selenium(IV) oxide (space group Pmc21, no. 26), +2% biaxial strain in the (010) plane; GAM; direction-averaged hole mass mh (harmonic mean) 1.979 m_e; median energy of optical transitions 6.883 eV
cobalt phosphosulfide (space group Pmn21, no. 31); r²SCAN; direction-averaged hole mass mh (harmonic mean) 0.375 m_e; median energy of optical transitions 3.355 eV; total energy with respect to the Pca21 structure 0.300 meV per atom
Cs2KHS2O8 (space group C2/m, no. 12); PBEsol (remark: doubtful); direction-averaged hole mass mh (harmonic mean) 5.492 m_e
GeSi7 (space group Cm, no. 8), -0.8% biaxial strain in the (010) plane; LDA; direction-averaged hole mass mh (harmonic mean) 0.206 m_e
PbGe7SeTe7 (space group Cm, no. 8), -1.5% uniaxial strain along [100]; r²SCAN; direction-averaged hole mass mh (harmonic mean) 0.200 m_e; ΔE vs. the undeformed cell 0.535 meV per atom; longitudinal stress in uniaxial tension (+) or compression (−) -0.327 GPa
alpha-tetrathiafulvalene (C6H4S4) (space group P21/c); rVV10; direction-averaged hole mass mh (harmonic mean) 2.033 m_e
AlBN2 (space group Pmm2, no. 25); rev-vdW-DF2; direction-averaged hole mass mh (harmonic mean) 1.627 m_e
K2I3Br (space group C2/m, no. 12); PBEsol (remark: doubtful); direction-averaged hole mass mh (harmonic mean) 1.631 m_e